DFT results

ruthenium (Ru) [P63/mmc], exchange of a solute Sb atom with a neighboring Ru vacancy, 2.64 Å jump with fractional vector 0.33, 0.67, 0.5 / RPBE + a wind-force scattering model (remark: the same calculation in r2SCAN missed its lab check; its sign is often wrong in transition metals) / electron-wind coefficient K, the wind's effective charge times the resistivity (negative if pushed along the electron flow) (current along the jump): 112 μΩ cm